Calculated properties

At the DFT (r2SCAN) level, RbCeHgO3 (space group Pmmn) shows a volume of 19.2 Å³/atom.
At the DFT (r2SCAN) level, Nb7C2 (space group P-1) shows a volume of 15.5 Å³/atom.